DFT results

compound; case; theory; remark; result
a-InGaZnO (In:Ga:Zn = 10:1:1); "Zn atom (bonded to 4 O; to 5 O without the defect; 3.95 Å from the defect) at an O vacancy (charge +2; the missing O was bonded to 2 In and 1 Ga; nearest metals In at 2.0 Å, In at 2.2 Å, Ga at 2.3 Å, In at 3.6 Å and Zn at 3.8 Å)"; HSE06 on r2SCAN geometries; "such values missed their lab check; a learned potential made the glass; includes a lasting rearrangement of the glass"; ⁶⁷Zn C_Q 30.6 MHz
a-InGaZnO (In:Ga:Zn = 1:3:2); "Zn atom (bonded to 2 O and 1 H; to 3 O without the defect; 1.51 Å from the defect) at an O vacancy holding one H (charge -1; as H on metal; the missing O was bonded to 1 In, 1 Ga and 1 Zn; nearest metals Zn at 1.5 Å, Ga at 1.6 Å, In at 2.4 Å, Ga at 3.1 Å and Zn at 3.3 Å)"; HSE06 on r2SCAN geometries; "such values missed their lab check; a learned potential made the glass; the structure isn't a minimum in HSE06; metals trap two of the electrons, and in HSE06 such forms are almost never as stable as charge +1; the sign means little, as η is near 1"; ⁶⁷Zn C_Q -17.4 MHz
amorphous In-Ga-Zn oxide (In:Ga:Zn = 1:1:4); "Zn atom (bonded to 4 O; 3.95 Å from the defect) at an O vacancy holding one H (charge -1; as H on metal; the missing O was bonded to 2 Ga and 1 Zn; nearest metals Ga at 1.8 Å, Zn at 1.9 Å, Ga at 2.7 Å, Ga at 3.1 Å and Ga at 3.4 Å)"; HSE06 on r2SCAN geometries; "such values missed their lab check; a learned potential made the glass; it may ionize in a larger cell; metals trap two of the electrons, and in HSE06 such forms are almost never as stable as charge +1; the sign means little, as η is near 1"; ⁶⁷Zn C_Q -13.0 MHz
amorphous Ga-Zn oxide (Ga:Zn = 1:2); "Zn atom (bonded to 5 O; to 4 O without the defect; 2.51 Å from the defect) at an O vacancy holding two H (charge +2; as one H on metal and a hydroxyl; the missing O was bonded to 1 Ga and 3 Zn; nearest metals Ga at 1.9 Å, Zn at 1.9 Å, Zn at 2.1 Å, Zn at 2.8 Å and Zn at 3.3 Å)"; LAK on r2SCAN geometries; "such values missed their lab check; a learned potential made the glass"; ⁶⁷Zn C_Q 17.6 MHz
amorphous In-Ga-Zn oxide (In:Ga:Zn = 2:1:1); "Zn atom (bonded to 4 O; 3.96 Å from the defect) at interstitial H (charge +1; as a hydroxyl; nearest metals Zn at 2.3 Å, Ga at 2.4 Å, Zn at 2.9 Å, Zn at 3.0 Å and In at 3.0 Å)"; r2SCAN; "such values missed their lab check; a learned potential made the glass; the structure isn't a minimum in HSE06"; "⁶⁷Zn C_Q 17.1 MHz; ηQ 0.60"
InGaZnO4 (amorphous, low density, 5.53 g/cm³); Zn atom (bonded to 4 O at 1.93 to 2.09 Å), defect-free, quenched sample 8; LAK on r2SCAN geometries; "such values missed their lab check; a learned potential made the glass"; ⁶⁷Zn C_Q 28.3 MHz
a-In-Zn-O (cation ratio In:Zn = 1:5); "Zn atom (bonded to 4 O; 3.55 Å from the defect) at interstitial H (charge -1; as H on metal; nearest metals Zn at 1.7 Å, Zn at 1.7 Å, In at 2.7 Å, In at 3.0 Å and Zn at 3.0 Å)"; HSE06 on r2SCAN geometries; "such values missed their lab check; a learned potential made the glass; usually not the lowest form at this charge; the sign means little, as η is near 1"; ⁶⁷Zn C_Q -19.2 MHz
a-InGaZnO (In:Ga:Zn = 5:1:6); "Zn atom (bonded to 4 O; 2.59 Å from the defect) at an O vacancy holding one H (charge -1; as H on metal; the missing O was bonded to 2 In and 2 Zn; nearest metals Zn at 1.8 Å, In at 2.0 Å, Zn at 2.3 Å, In at 2.7 Å and In at 3.7 Å)"; r2SCAN; "such values missed their lab check; a learned potential made the glass; it may ionize in a larger cell; metals trap two of the electrons, and in HSE06 such forms are almost never as stable as charge +1"; "⁶⁷Zn C_Q 21.0 MHz; ηQ 0.55"